Calculated properties

Ir by PBE -> DOS near EF (about ±0.4 eV) 0.900 states/eV per atom
Ru3IrO8 (Pmmm), substitutional nitrogen impurity at the oxygen site (site 2 of 4), dopant: N, 6.25% by PBE -> DOS near EF (about ±0.4 eV) 0.597 states/eV per atom
AuCuSn2 (P3m1) by r2SCAN+D3(BJ)-ATM -> DOS near EF (about ±0.4 eV) 0.308 states/eV per atom
Zr3Ru2WSi3 (Amm2) by r2SCAN -> DOS near EF (about ±0.4 eV) 0.352 states/eV per atom